Calculated properties

Crystal  Space group  Theory  Result
YSe2S  Cmcm  r2SCAN+rVV10  imaginary part of the interband dielectric function at 3 eV 2.8; imaginary part of the interband dielectric function at 5 eV 7.7
Sc5Ag4Zn  P4/mmm  r²SCAN  ΔEf -0.3 eV atom⁻¹
Mn(H2SO4)2(HSO4)2  P2_1/c  r2SCAN+U+rVV10  energy above the convex hull 0.0 meV/atom; mass density 2.53 g/cm^3
Ba3Sn2N2  P2_1/m  r2SCAN+rVV10  ΔEf -0.8 eV atom⁻¹
LaIrSi2  Cmcm  r²SCAN  compression modulus 129 GPa
Ti3PtO  Cmcm  r²SCAN  DOS at EF with SOC 0.71 per eV per atom; atomisation energy per atom including spin-orbit effects 6.00 eV atom⁻¹
CoAu3Al6  P3m1  r²SCAN  N(EF) 0.18 per eV per atom
Sc2RhPtIn4  Amm2  r²SCAN  N(EF) 0.52 per eV per atom
CsMnPuCl6  P312  r2SCAN+U+rVV10  magnetic moment on the manganese atom 4.50 μB; magnetic moment on the plutonium atom -4.70 μB; magnetic moment on the chlorine atom 0.04 μB
Ag2Cu2Cl7  P-1  r2SCAN+U+rVV10  zz component of the Ag electric-field-gradient tensor in its principal axis system -1.81 ×10²¹ V/m²; asymmetry parameter of the electric field gradient at Ag 0.49; zz component of the Cu electric-field-gradient tensor in its principal axis system 15.5 ×10²¹ V/m²; asymmetry parameter of the electric field gradient at Cu 0.75; magnitude of CQ(Cu) 82.2 MHz; Cu NQR frequency ν_NQR (highest line) 44.8 MHz
YZr2Sn  Cmcm  r²SCAN  zz component of the Y electric-field-gradient tensor in its principal axis system -3.16 ×10²¹ V/m²; asymmetry parameter of the electric field gradient at Y 0.03; zz component of the Sn electric-field-gradient tensor in its principal axis system -0.86 ×10²¹ V/m²; asymmetry parameter of the electric field gradient at Sn 0.72
CsAu2AsS4  I222  r2SCAN with spin–orbit coupling  valence-band spin splitting 40 meV; valence-band spin-splitting coefficient α 0.30 eV Å; spin splitting ΔCB 2 meV